Formula  System  Method  Remark  Initial-state Ga 1s binding-energy shift (relative to its element's mean in the defect-free film) [eV]  Initial-state Ga 1s binding-energy shift (relative to the same atom without the defect) [eV]
low-density a-InGaZnO₄ (ρ = 5.24 g/cm³)  Ga atom (with a share of the trapped electrons; neighbours O at 1.84, 1.86 and 2.02 Å; nearest metal In at 2.64 Å; 1.48 Å from the defect) at an O vacancy (charge 0; the missing O was bonded to 1 In, 1 Ga and 2 Zn; nearest metals Ga at 1.5 Å, In at 1.9 Å, Zn at 2.4 Å, Zn at 2.5 Å and Zn at 3.6 Å)  r2SCAN  not checked against measurements; a learned potential made the glass; with the core hole its sign may differ  0.67  0.24